Computed values

rev-vdW-DF2 gives Ru(CO)5 on the C2H5-modified RuAl(100) slab (aluminum termination, initial C2H5 surface density 5.0 per nm²) (slab cell with a surface area of 1.61 nm²) a smallest bond length between Ru of the adsorbate and Al of the surface of 2.79 Å, a smallest bond length between C of the adsorbate and Ru of the surface of 2.08 Å, a smallest bond length between C of the adsorbate and Al of the surface of 2.18 Å, a smallest bond length between O of the adsorbate and Al of the surface of 1.82 Å, a length of the longest Ru-C bond within the adsorbed species of 2.13 Å and a length of the longest C-O bond within the adsorbed species of 1.44 Å.